According to r²SCAN+rVV10 on rescaled rev-vdW-DF2 geometries, the B_Ru defect 4.2 Å beneath the Al/Ru-terminated (110) surface of RuAl (B relaxes off the site) (remark: the same calculation in rev-vdW-DF2 missed its lab check on pure metals; the slab may have a lower magnetic state) has a ΔE for host + BH$_{3}$(g) → host with B in place of one Ru + 3/2 H$_{2}$(g) + Ru(s) of 1.33 eV.